{"formula": "L12 Cu3Ag", "sg": "Pm-3m", "xc": "r2SCAN meta-GGA", "minimum copper–silver bond distance d_min [Å]": 2.64, "Cu–Cu nearest-neighbor distance [Å]": 2.64}
{"formula": "yttrium oxysulfate", "sg": "C2/c", "case": "(310) face, outermost layer O, subsurface 4 O, from the bulk band edges", "xc": "HSE06 hybrid DFT", "E_vac − E_CBM [eV]": 1.13}
{"formula": "Zn2TaN3", "sg": "Cmc21", "case": "point defect Ta_Zn", "xc": "r²SCAN with HSE06 band edges", "charge-state transition level (+3/+2) referenced to the VBM [eV]": 1.99, "charge-state transition level (+3/+2) under the CBM [eV]": 1.51, "charge-state transition level (+2/+1) referenced to the VBM [eV]": 2.05, "charge-state transition level (+2/+1) under the CBM [eV]": 1.44, "charge-state transition level (+1/0) referenced to the VBM [eV]": 3.05, "charge-state transition level (+1/0) under the CBM [eV]": 0.44}
{"formula": "Bi2GeO5", "sg": "Cmc21", "case": "(310) face, outermost layer O, subsurface O", "xc": "r2SCAN meta-GGA", "height of occupied surface states above the valence-band maximum (VBM) [eV]": 0.42, "isotropic part of the surface stress tensor (positive for tension) [N/m]": 0.0}